Calculated properties

KSnSe2S (P-1, No. 2); LDA (remark: doubtful: the cell and its end members may not have kept one structure); ΔH_mix relative to KSnS3 (P-1) and KSnSe3 (P-1) 10.38 meV atom⁻¹